Task: estimate the HSE06 result for the (0 1 0) surface of La₂CuSi₂ (C2/m) (d_slab = 4.2 Å) (remark: doubtful).
Answer: density of states within about 0.2 eV of the Fermi energy 0.561 states/eV per atom

Task: estimate the r2SCAN result for Ti₂TaGe (P4/mmm).
Answer: lattice parameter along the a axis 3.342 Å and lattice parameter c 5.854 Å

Task: estimate the MS-B86bl result for the (0 0 1) surface of ScNb₂O₆ (P2₁/c) (d_slab = 11.3 Å).
Answer: calculated lowest direct band-gap energy E_dir 0.875 eV

Task: estimate the HSE06 result for the (1 0 0) surface of YSc₂N₃ (Cmcm) (d_slab = 17.1 Å).
Answer: surface energy per unit area 1.6 J/m²